First-principles data

DFT (r2SCAN) run on RuAl [Pm-3m], (110)[001] shear superimposed on a constant hydrostatic tensile stress of 2 GPa, other stress components relaxed, stress and strain relative to the hydrostatic state (remark: run without spin, though a magnetic state lies lower at the highest stress; past the first instability in r2SCAN) finished: distance between the Ru-Al neighbours that the load stretches most (at 21% shear strain) = 2.941 Å, distance between the Ru-Al neighbours that the load stretches most (at 22.7% shear strain) = 2.974 Å, distance between the Ru-Al neighbours that the load stretches most (at 24.5% shear strain) = 3.010 Å, distance between the Ru-Al neighbours that the load stretches most (at 28% shear strain) = 3.079 Å